Simulation summary

crystal  space group  functional  field gradient Vzz (Y) [×10²¹ V/m²]  field gradient's asymmetry (Y)
hexagonal YRu6As4 (yttrium ruthenium arsenide)  P-6m2, no. 187  r2SCAN  -2.59  0.00